Calculations on a surface W atom (bonded to 10 W, and to Cl of the adsorbate; level with the adsorbate-free surface's top heavy atom; one of 5 alike) beside reacted Si2Cl6 (split into ClSi (on W), Cl2Si (on W) and 3 × Cl (on W)) on pristine tungsten (110) substrate (0.88 nm⁻² coverage) with r²SCAN ΔSCF on r²SCAN+rVV10 geometries (remark: its lab check passed, but had no case like this; other products may be lower) yield a BE(W 4f7/2) relative to the Fermi edge with single-line experimental calibration of 31.21 eV, a XPS chemical shift of W 4f7/2 from the substrate component of -0.18 eV, an initial-state part of BE(W 4f7/2) − BE(substrate W 4f7/2) of 0.01 eV and a final-state contribution to the W 4f7/2 core-level shift relative to the substrate peak of -0.19 eV.